Relaxed structures from a DFT study of La on Hf's site next to Y on Hf's site in HfSiO4 (I41/amd)

They can include metastable forms, forms that only their symmetry keeps from distorting, and reference structures, such as a clean host or a free molecule. Many lattices were held, and may come from another functional. Learned potentials proposed many of the starting structures, and made any amorphous part.

A supercell with the defect (28 Hf, 1 La, 120 O, 30 Si and 1 Y atoms, net moment 2 μB), relaxed in HSE06:
180
Lattice="9.8718 3.2906 8.9562 3.2906 -9.8718 -8.9562 -3.2906 9.8718 -8.9562" pbc="T T T"
O 0.026 0.447 -16.773
Si 0.021 1.651 -15.685
O 1.213 -1.597 -15.225
O 1.235 1.616 -14.607
Hf 3.295 1.66 -14.181
O 3.299 -0.413 -13.765
O 0.057 3.678 -13.251
Si 3.278 -1.62 -12.679
Hf 0.026 1.668 -12.705
O 2.088 1.643 -12.28
O 4.511 1.656 -12.277
O 2.079 -4.918 -12.235
O 2.055 -1.623 -11.609
O 4.476 -1.622 -11.591
Y 0.02 4.945 -11.315
Si 3.3 -4.914 -11.173
Si 3.297 1.646 -11.198
O 6.568 0.434 -10.796
O -0.011 2.772 -10.812
O 6.597 2.857 -10.77
O -0.028 0.38 -10.744
O 3.305 -6.125 -10.101
O 3.289 -3.698 -10.106
O 3.27 0.438 -10.115
O 3.316 2.853 -10.112
Hf 3.317 -8.191 -9.693
Hf 3.246 -1.631 -9.692
Si -0.02 1.615 -9.691
Si 6.582 1.636 -9.702
Hf 3.39 4.916 -9.735
O 1.181 -1.647 -9.295
O 5.405 4.921 -9.305
O 5.25 -1.639 -9.246
O -0.961 4.936 -9.249
O 1.349 4.937 -9.074
O 5.388 -4.918 -8.64
O 5.364 1.629 -8.625
O 7.787 1.645 -8.611
O 1.202 1.658 -8.611
O -1.208 8.253 -8.594
Hf 3.295 -4.917 -8.221
Si 6.478 -1.644 -8.196
Hf 3.286 1.637 -8.213
Si 6.613 4.925 -8.224
Si 0.095 4.942 -8.052
O 3.313 -6.996 -7.796
O 3.252 -2.848 -7.788
O 3.241 -0.417 -7.796
O 3.317 3.711 -7.8
O 3.303 6.132 -7.8
O 6.589 6.147 -7.171
O 6.556 -2.856 -7.114
O 6.556 -0.432 -7.117
O 6.582 3.716 -7.145
O -0.002 3.714 -7.035
O 0.013 6.171 -7.035
Hf 6.571 -4.932 -6.713
Si 3.268 -1.63 -6.714
Hf 0.018 1.629 -6.693
Hf 6.581 1.638 -6.729
Si 3.292 4.92 -6.713
Hf -0.019 8.258 -6.702
O 2.065 -4.937 -6.353
O 4.51 -4.914 -6.367
O 4.505 1.637 -6.306
O 2.08 1.662 -6.305
O 8.639 1.699 -6.29
O 2.054 8.216 -6.321
O 4.472 8.218 -6.319
O 4.497 -1.597 -5.654
O 8.662 4.915 -5.68
O 2.052 -1.616 -5.644
O 8.646 -1.631 -5.578
O 2.075 4.919 -5.638
O 4.506 4.939 -5.646
Si 3.292 -4.925 -5.29
Hf 6.592 4.95 -5.289
Hf 6.565 -1.65 -5.219
Si 3.292 1.649 -5.224
Si 9.853 1.674 -5.214
Si 3.26 8.225 -5.231
Hf -0.002 4.948 -5.148
O 6.519 7.008 -4.917
O 6.588 -6.144 -4.812
O 6.598 -3.723 -4.807
O 0.02 0.442 -4.807
O 6.598 0.429 -4.811
O 0.009 2.869 -4.787
O 6.533 2.869 -4.812
O -0.011 7.029 -4.777
O 3.315 -3.66 -4.288
O 3.216 7.002 -4.165
O 3.227 9.457 -4.177
O 9.899 -3.711 -4.121
O 3.27 0.439 -4.145
O 9.829 0.457 -4.127
O 3.304 2.869 -4.149
O 9.856 2.877 -4.121
Si 6.511 1.647 -3.757
Si 6.503 8.216 -3.831
Si 6.645 -4.937 -3.729
Hf 3.272 -1.639 -3.736
Hf 9.862 -1.636 -3.701
Si 0.018 1.655 -3.724
Hf 3.298 4.944 -3.736
O 5.378 4.92 -3.36
O 7.814 4.991 -3.415
O 5.361 -1.65 -3.327
O 7.787 -1.661 -3.3
O 1.199 -1.612 -3.34
O 1.223 4.944 -3.299
O 5.232 8.203 -2.835
O 7.752 8.17 -2.84
O 7.882 -4.94 -2.673
O 5.332 1.553 -2.661
O 1.23 1.686 -2.65
O 7.752 1.68 -2.663
O 5.497 -4.944 -2.598
Si 6.627 4.827 -2.354
Hf 9.927 -4.941 -2.23
Si 6.565 -1.692 -2.243
Hf 3.278 1.66 -2.242
Hf 9.889 1.654 -2.236
Hf 3.243 8.228 -2.246
O 3.281 -2.761 -1.862
O 9.87 -2.859 -1.818
O 3.277 -0.363 -1.796
O 9.844 -0.427 -1.828
O 3.35 3.734 -1.825
O 3.311 6.148 -1.833
O 6.831 3.41 -1.534
O 6.569 -0.482 -1.154
O 6.586 -2.887 -1.15
O 6.556 5.755 -1.059
O 6.581 10.466 -1.119
La 6.579 8.18 -0.776
Si 3.28 -1.601 -0.746
Si 9.859 -1.642 -0.748
Hf 6.55 1.506 -0.719
Si 3.329 4.944 -0.739
O 4.327 8.221 -0.372
O 11.115 -4.934 -0.337
O 8.627 1.596 -0.339
O 2.091 1.687 -0.33
O 4.517 1.673 -0.319
O 4.5 -1.644 0.333
O 8.641 -1.646 0.329
O 11.08 -1.631 0.315
O 4.528 4.908 0.373
O 8.652 4.919 0.379
Si 9.84 1.641 0.739
Hf 6.562 -1.679 0.766
Si 3.295 1.668 0.753
Hf 6.582 11.54 0.751
Hf 6.596 4.971 0.91
O 6.578 2.864 1.097
O 6.558 0.422 1.173
O 6.603 9.515 1.315
O 6.611 6.962 1.359
O 3.311 0.449 1.825
O 9.856 0.433 1.811
O 3.285 2.874 1.836
O 9.852 2.858 1.818
Hf 9.86 -1.638 2.203
Si 6.573 1.668 2.225
Si 6.587 8.265 2.326
O 5.373 4.906 2.715
O 7.813 4.895 2.714
O 5.364 1.695 3.304
O 7.787 1.672 3.298
O 7.801 8.258 3.405
Hf 9.866 1.646 3.722
Si 6.595 4.932 3.788
O 9.824 -0.422 4.073
O 6.61 3.717 4.851
Hf 6.583 1.641 5.224
O 8.653 1.669 5.623
O 8.677 4.963 6.305
Si 9.868 1.736 6.707
O 9.877 2.966 7.759
